With r2SCAN on r2SCAN+rVV10 geometries, we obtain for the reaction Ge-S + HBr → Ge-Br + H-S of one molecule with one Ge-S bond in a-GeS<sub>2</sub> (lowest value found among bonds of this type) (remark: the same calculation in r2SCAN+rVV10 missed its lab check on reaction energies; a learned potential made the glass; the attacked bond doesn't fully break) an energy of reaction from the separated gas molecule and glass, negative when energetically favored of -0.79 eV. Calculations on diffusion of interstitial Ca in Ta<sub>5</sub>N<sub>6</sub> in P6<sub>3</sub>/mcm, #193 with r2SCAN meta-GGA (remark: not checked against measurements; the ideal crystal is unstable in this method; a lower path may be missing; may be a little too low, as the path may rely on the cell's periodic images) yield an E<sub>m</sub> along [001] of 8.08 eV and a dissolution energy of Ca at the rate-limiting saddle point (reference: bulk calcium) of 8.14 eV. With PBEsol at r2SCAN's lattice, we obtain for Sc<sub>Al</sub>–Be<sub>Al</sub> in w-AlN (charge state 0, C1 symmetry) a mean separation of the defect's beryllium atom from 3 neighbouring nitrogen atoms of 1.710 Å. Calculations on the gas-phase ion-pair formation e⁻ + AsMe2Ph → AsMePh⁺ + CH3⁻ + e⁻ with CCSD(T)//ωB97X-D3(BJ) (remark: not checked against measurements) yield a minimum energy thermochemically required for the reaction at 0 K of 9.85 eV. Calculations on a single F adatom on Al(110) with transition-state theory on PBEsol with r2SCAN+rVV10's prefactor (remark: the same calculation in r2SCAN+rVV10 missed its lab check on barriers) yield a single-path hopping rate in the second most favorable direction at 25 °C of 72000 s⁻¹, a single-path hopping rate in the second most favorable direction at 100 °C of 2.3e+06 s⁻¹, a single-path hopping rate in the second most favorable direction at 250 °C of 1.2e+08 s⁻¹ and a single-path hopping rate in the second most favorable direction at 400 °C of 1e+09 s⁻¹. Calculations on O diffusion along the coincidence interface of Ir(111) with N-terminated wurtzite AlN(000-1) (domain-matched at 4:3 surface unit cells, 30° twist, AlN carrying strains of 1% and 1%) with DFT (PBEsol) (remark: the same calculation in r2SCAN missed its lab check; an idealized interface; metastable, as the host can rebuild around the defect) yield an E<sub>seg</sub> relative to the most stable bulk Ir site (negative = bound) of -2.23 eV. With r2SCAN meta-GGA, we obtain for an O atom (bonded to 1 In and 2 Ga; 2.84 Å from the defect) at an O vacancy holding one H (charge +1; as H on metal; the missing O was bonded to 2 Ga and 2 Zn; nearest metals Zn at 1.7 Å, Ga at 1.9 Å, Ga at 2.3 Å, Zn at 2.4 Å and Ga at 3.4 Å) in amorphous In-Ga-Zn oxide (In:Ga:Zn = 1:3:2) (remark: such values missed their lab check; a learned potential made the glass) a ¹⁷O quadrupolar coupling constant C_Q of 5.06 MHz and a quadrupole asymmetry parameter η of 0.57. With r2SCAN meta-GGA, we obtain for the point defect Au<sub>Zn</sub> in wurtzite ZnO (total magnetization (μB): 1 for q = 0, 0 for q = -1) (remark: such energies were too low in their lab check) a vertical electron photoionization energy of the defect in charge state -1 of 1.04 eV and a vertical photoluminescence energy for hole capture at charge -1 of 0.22 eV. With r2SCAN meta-GGA, we obtain for diffusion of interstitial Cl in V in Im-3m, #229 (at the highest-energy saddle point for 3D diffusion, Cl coordinated by 8 V) (remark: run without spin, though r2SCAN would give the crystal moments) a lower vibrational energy ħω of Cl perpendicular to the migration path (host atoms fixed) of 51 meV and a higher vibrational energy ħω of Cl perpendicular to the migration path (host atoms fixed) of 51 meV. Calculations on an O vacancy with added S (charge 0; 2.6 Å into the amorphous InGaZnO4 from the interface; nearest its centre are S at 0.0 Å, Ga at 2.2 Å and Zn at 2.3 Å) in a stack of a-Al<sub>2</sub>O<sub>3</sub>/a-InGaZnO<sub>4</sub> stack with PBEsol on HSE06 geometries (remark: atoms' shifts narrowly missed their lab check; one small model of the interface) yield an initial-state Ga 2p BE with the defect minus that without it, for one atom 2.2 Å from the defect center of 0.40 eV, an initial-state Zn 2p BE with the defect minus that without it, for one atom 2.3 Å from the defect center of 0.42 eV, an initial-state Ga 2p BE with the defect minus that without it, for one atom 2.5 Å from the defect center of 0.26 eV, an initial-state Ga 2p BE with the defect minus that without it, for one atom 2.6 Å from the defect center of 0.00 eV, an initial-state Zn 2p BE with the defect minus that without it, for one atom 2.8 Å from the defect center of -0.03 eV and an initial-state O 1s BE with the defect minus that without it, for one atom 2.8 Å from the defect center of -0.36 eV. With TASK on r2SCAN geometries, we obtain for MgZnO<sub>2</sub> (space group 26, Pmc2₁) with an Nb concentration of 6.6×10²⁰ cm⁻³ on Mg sites (3.12% of them) (non-SOC calculation, ordered alloy host at its undoped r2SCAN lattice constants, periodic neutral impurity array) (remark: not checked against measurements) a penetration of the Fermi level into the conduction band of 0.679 eV. Calculations on an O atom (in CH3AlClO3; bonded to H and O; accepting an H bond from O, donating an H bond to O) of the adsorbed product of the step O-AlMeCl* + O3 → O-AlCl(CH2-OOOH)* (earlier: AlMe2Cl monomer binds at O-H and loses Me as CH4) on hydroxylated α-cristobalite SiO<sub>2</sub>(101) (single silanols, 4.9 OH/nm²) (adsorbate coverage of 0.61 per nm²) with r2SCAN ΔSCF on r2SCAN+rVV10 geometries (remark: not checked against measurements; the product may have lower forms) yield an initial-state term of ΔE<sub>B</sub>(O 1s) relative to O bonded to O in gaseous O<sub>3</sub> of -0.44 eV. Calculations on a Si dangling bond (backed by two Ge and one O) with added Br (charge 0; 0.6 Å into the amorphous SiO2 from the Si0.75Ge0.25/SiO2 interface at the channel's lower face; nearest its centre are Br at 1.1 Å, Si at 1.1 Å and O at 2.2 Å) in a stack of HfO<sub>2</sub>/SiO<sub>2</sub> on s-Si<sub>0.75</sub>Ge<sub>0.25</sub>(001) (pseudomorphic to Si) with PBEsol on HSE06 geometries (remark: atoms' shifts narrowly missed their lab check; one small model of the interface; the alloy is an ordered stand-in) yield an initial-state Ge 2p BE with the defect minus that without it, for one atom 4.4 Å from the defect center of 0.03 eV, an initial-state Si 2p BE with the defect minus that without it, for one atom 4.5 Å from the defect center of 0.04 eV, an initial-state O 1s BE with the defect minus that without it, for one atom 4.6 Å from the defect center of -0.02 eV, a change in Si 2p binding energy on introducing the defect (initial-state model, 2-atom average at 4.7 Å from the defect centre) of 0.04 eV and an initial-state O 1s BE with the defect minus that without it, for one atom 4.9 Å from the defect center of -0.04 eV. Calculations on a Zn atom (with a share of the trapped electrons; neighbours O at 2.06, 2.16, 2.21, 2.22 and 2.41 Å; nearest metal Ga at 2.56 Å; 5.58 Å from the defect) at interstitial H (charge -1; as a hydroxyl; nearest metals Ga at 2.4 Å, Ga at 2.6 Å, Zn at 2.7 Å, Ga at 2.8 Å and In at 3.0 Å) in amorphous multicomponent oxide with In, Ga and Zn cations in a mole ratio of 1:4:1 with HSE06 ΔSCF on r2SCAN geometries (remark: not checked against measurements; a learned potential made the glass; it may ionize in a larger cell; metals trap two of the electrons, and in HSE06 such forms are almost never as stable as charge +1; without the cell's charged background, about 0.2 eV higher per unit of positive charge) yield a core-electron binding energy shift ΔCEBE of Zn 2p from the Zn mean in the defect-free film of -0.39 eV. Calculations on polar orthorhombic (Pca21) Hf<sub>0.75</sub>Zr<sub>0.25</sub>O<sub>2</sub> with Ca on 3.12% of the cation sites and compensating vacancies on 1.56% of the O sites (no applied stress, one SQS realization with cell contents Hf<sub>23</sub>Zr<sub>8</sub>CaO<sub>63</sub>) with DFT (PBEsol) (remark: not checked against measurements) yield a bulk modulus K (VRH) of 212 GPa and a shear modulus (Voigt–Reuss–Hill average) of 104 GPa. With ωB97M-V//ωB97X-D3(BJ), we obtain for the abstraction reaction SnCl<sub>2</sub> + SiCl<sub>3</sub> → SnCl + SiCl<sub>4</sub> in the gas phase (remark: this method missed its lab check on activation energies) a 298 K activation enthalpy for the doublet channel measured from the separated-reactant asymptote of -30.1 kJ/mol. With LAK on r2SCAN geometries, we obtain for an O atom (bonded to 2 In and 2 Zn; 2.61 Å from the defect) at interstitial H (charge -1; as a hydroxyl; nearest metals Ga at 2.3 Å, Zn at 2.6 Å, Ga at 2.6 Å, In at 2.8 Å and In at 2.8 Å) in amorphous multicomponent oxide with In, Ga and Zn cations in a mole ratio of 2:1:3 (remark: such values missed their lab check; a learned potential made the glass; metals trap two of the electrons, and in HSE06 such forms are almost never as stable as charge +1; includes a lasting rearrangement of the glass) a ¹⁷O quadrupolar coupling constant C_Q of 0.87 MHz. Calculations on the reaction Ru(hfac)2(CO)2* → Ru(hfac)(CO)2* + hfac* on Ru(0001) (hfac: hexafluoroacetylacetonate) with optB88-vdW//rev-vdW-DF2 (remark: this method puts whole depositions too far uphill) yield an energy change of the surface reaction, each species adsorbed on its own of -1.40 eV. Calculations on interstitial C near the SiO<sub>2</sub>/4H-SiC interfaces on both polar faces (model 3) (4.8 Å into the amorphous SiO2 from interface 1, the Si face, (0001), of 4H-SiC against SiO2, bonded to 1 O + 1 Si at charge +2, bonded to 1 O + 2 Si at charge -2, Fermi level at the VBM of 4H-SiC, against graphite) with HSE06 hybrid DFT (remark: one site in one model; includes a wider rearrangement of the stack; the defect moves or rebonds away from this site; not checked against measurements) yield a ΔH<sub>f</sub> (q = 0) of 4.12 eV. With BEEF-vdW on rev-vdW-DF2 geometries, we obtain for an ordered monolayer of the amine C6H7N (R-NH2 → RNH2*, R = phenyl) on bare tetragonal SrTiO3(001), SrO-ended (remark: not checked against measurements; a small difference, which magnifies errors; at one density or more, protons moved, so the layer isn't quite the equation's product) a grafting energy per additional molecule between grafting densities of 2.20 and 3.30 nm⁻² (negative = favourable) of -0.6 eV and a grafting energy per additional molecule between grafting densities of 3.30 and 4.95 nm⁻² (negative = favourable) of -0.3 eV. With r2SCAN meta-GGA, we obtain for an O atom (bonded to 3 In and 1 Ga at 2.13 to 2.29 Å) in amorphous multicomponent oxide with In, Ga and Zn cations in a mole ratio of 5:1:3 (pristine, quenched model 6) (remark: such values missed their lab check; a learned potential made the glass) a ¹⁷O quadrupolar coupling constant C_Q of 3.06 MHz and a quadrupole asymmetry parameter η of 0.62. With r2SCAN meta-GGA, we obtain for an O atom (bonded to 2 In and 2 Zn; 3.30 Å from the defect) at interstitial H (charge +1; as a hydroxyl; nearest metals Zn at 2.3 Å, Zn at 2.4 Å, In at 2.6 Å, In at 2.8 Å and In at 2.9 Å) in non-crystalline In-Zn oxide of metal composition In:Zn = 1:3 (remark: not checked against measurements; a learned potential made the glass; without the cell's charged background, about 0.2 eV higher per unit of positive charge; with the core hole its sign may differ) an O 1s BE shift (initial state only) vs. mean O BE of the defect-free film of -0.22 eV and an O 1s binding energy shift without final-state effects, relative to the same atom in the absence of the defect of 0.07 eV. Calculations on monoclinic (P21/c) Hf0.5Zr0.5O2 with Sc on 6.25% of the cation sites and H on 3.12% of the anion sites (stress-free, one quasi-random Hf15Zr15Sc2O62H2 cell) with r2SCAN+rVV10 yield a mean atomic charge of Sc from Bader analysis of 2.11 e, a mean atomic charge of Hf from Bader analysis of 2.71 e, a mean atomic charge of Zr from Bader analysis of 2.68 e, a mean atomic charge of O from Bader analysis of -1.35 e and a mean atomic charge of H from Bader analysis of -0.63 e. With PBEsol ΔSCF on r2SCAN+rVV10 geometries, we obtain for a surface Ir atom (bonded to H and 9 Ir, and to Al of the adsorbate; 0.1 Å above the adsorbate-free surface's top heavy atom) beside the adsorbed product of the step AlHMe2 → AlMe2* + H* on bare (111)-oriented iridium surface (adsorbate coverage of 0.98 per nm²) (remark: its lab check passed, but had no case like this; the product may have lower forms) an Ir 4f7/2 core-level binding energy relative to E<sub>F</sub> (calibrated against one experimental peak) of 60.35 eV and an Ir 4f7/2 BE shift from the substrate signal of -0.46 eV. Calculations on the 11 O atoms (those within 4 Å of the defect) at interstitial H (charge -1; as H on metal; nearest metals In at 1.8 Å, In at 2.2 Å, Ga at 2.7 Å, Zn at 2.8 Å and Ga at 2.9 Å) in amorphous In-Ga-Zn oxide (In:Ga:Zn = 2:1:2) with r2SCAN meta-GGA (remark: not checked against measurements; a learned potential made the glass; usually not the lowest form at this charge; without the cell's charged background, about 0.2 eV higher per unit of positive charge) yield an initial-state ⟨E<sub>B</sub>(defect) − E<sub>B</sub>(no defect)⟩ for the O 1s level of the same atoms of -0.21 eV. With r2SCAN+rVV10, we obtain for a free-standing (100) slab of polar orthorhombic (Pca21) HfO<sub>2</sub> with 6 cation layers (polarization along c, 1×2 supercell of 51 Å², unpassivated, 1 Be on Hf sites plus 1 V_O, dopants in the central layers) (remark: not checked against measurements; the doped film is only metastable; the k-mesh can miss a band edge) a depth of the valence band maximum below the higher of the two surface vacuum levels of 7.68 eV, an IP (surface with the lower vacuum level) of 7.52 eV, a higher-vacuum-level-side electron affinity of 3.51 eV, an electron affinity relative to the lower of the film's two vacuum levels of 3.35 eV and a calculated band gap (counting any surface states) of 4.16 eV. Calculations on the gas-phase abstraction reaction of H atoms with Al(C<sub>2</sub>H<sub>5</sub>)<sub>3</sub> to give Al(C<sub>2</sub>H<sub>4</sub>)(C<sub>2</sub>H<sub>5</sub>)<sub>2</sub> and H<sub>2</sub> with ωB97M-V//ωB97X-D3(BJ) yield an enthalpy of reaction at 298 K of -71.4 kJ/mol, a ΔG of reaction at 100 °C and 1 bar of -76.1 kJ/mol, a ΔG of reaction at 200 °C and 1 bar of -78.3 kJ/mol, a ΔG of reaction at 300 °C and 1 bar of -80.8 kJ/mol and a ΔG of reaction at 400 °C and 1 bar of -83.4 kJ/mol. Calculations on initially clean Pd(111) after adsorption of 3.8 Br atoms per nm² (periodic surface cell, 0.79 nm² in area) with r2SCAN+rVV10 (remark: its electronic state is in doubt; r2SCAN+rVV10's magnetism here may be an artefact; this method missed its lab check on level shifts) yield a WF of 5.29 eV and a ΔWF vs. unmodified surface of 0.04 eV. Calculations on Sn on Si's site next to interstitial Ni in diamond cubic Si in Fd-3m (charge +1, spin 1/2, about Cs symmetry, nucleus: Si with 4 Si at 2.34 to 2.47 Å and 1 Ni at 2.37 Å, 2.37 Å from the atom with the most spin, mean of 2 alike) with r2SCAN on HSE06 geometries (remark: sensitive to the k-mesh; the isotropic part lacks core polarization) yield a ²⁹Si Fermi contact term of 3.09 MHz and an anisotropic part b of the silicon-29 hyperfine interaction (where A∥ = a + 2b) of -2.51 MHz. With PBEsol on r2SCAN geometries, we obtain for interstitial Rh in a bond-switching model of normal-density amorphous SiO<sub>2</sub> (in charge state -1, E<sub>F</sub> = (E<sub>VBM</sub> + E<sub>CBM</sub>)/2, averaged over the most favourable site per cell) (remark: not checked against measurements; the glass is a bond-switching model) a solution energy relative to bulk Rh of 5.25 eV and a solution energy relative to a free Rh atom of -1.42 eV. Calculations on a surface O atom (bonded to H and 2 In; donating an H bond to O; 0.6 Å below the adsorbate-free surface's top heavy atom) beside reacted SiMe3Cl (split into C3H9Si (on O) and Cl (on In)) on hydroxylated cubic bixbyite In<sub>2</sub>O<sub>3</sub>(111) (3.4 bridging OH/nm²) (adsorbate coverage of 0.56 per nm²) with r2SCAN ΔSCF on r2SCAN+rVV10 geometries (remark: its lab check passed, but had no case like this; other products may be lower) yield an O 1s core ionization energy (relative to the vacuum level of the surface with no adsorbate, calibrated using one experimental peak) of 534.93 eV, an O 1s BE shift from the substrate signal of 1.06 eV, an initial-state part of BE(O 1s) − BE(substrate O 1s) of 0.32 eV and a final-state relaxation term in BE(O 1s) − BE(substrate O 1s) of 0.74 eV. With DFT (PBEsol), we obtain for polar orthorhombic (Pca21) Hf0.5Zr0.5O2 with Al on 12.5% of the cation sites and compensating vacancies on 3.12% of the O sites (clamped to the polar phase's (111) plane at 0% biaxial strain, in its own lowest orientation, one quasi-random Hf14Zr14Al4O62 cell) (remark: not checked against measurements; the polar phase is strongly distorted; a more distorted form of the stress-free polar phase is lower; the best-oriented polar phase is strongly distorted) a ΔE vs. polar Pca21 film of 0.0 meV per formula unit.